DFT results

| compound | system | functional | magnetic moment within the Ta's atomic spheres (at 16.53 fs) [μB] | magnetic moment within the Ta's atomic spheres (at 35.06 fs) [μB] | magnetic moment within the Ta's atomic spheres (at 52.64 fs) [μB] | magnetic moment within the Ta's atomic spheres (at 77.42 fs) [μB] | magnetic moment within the Ta's atomic spheres (at 107.81 fs) [μB] | magnetic moment within the Ta's atomic spheres (at 143.53 fs) [μB] |
|---|---|---|---|---|---|---|---|---|
| adsorbate-free Ta(100) | recoil ejection of Ta from the surface, kick along the outward normal to the Ta atom, which has 9 Ta-Ta bonds to the surface and is outermost, 0.87 nm² cell at 0 K, one trajectory after a recoil of 9.841 eV | r²SCAN molecular dynamics | 0.00 | 1.48 | 1.88 | 2.08 | 2.20 | 2.24 |